DFT results

According to LAK on r²SCAN geometries, a Ga atom (neighbours O at 1.81, 1.86, 1.87 and 1.88 Å; nearest metal Zn at 3.00 Å; 4.55 Å from the defect) at an O vacancy (charge +1; the missing O was bonded to 2 In and 1 Zn; nearest metals In at 2.1 Å, Zn at 2.4 Å, Zn at 2.8 Å, Zn at 3.7 Å and Ga at 4.0 Å) in amorphous InGaZnO4 of low density (4.75 g/cm³) (remark: a learned potential made the glass; this form is never the stable one in HSE06) has an integrated s spin density within the atom's PAW sphere of 0.004 electrons, a p-orbital spin population in the atom's PAW sphere of 0.006 electrons and a d-orbital spin population in the atom's PAW sphere of 0.002 electrons.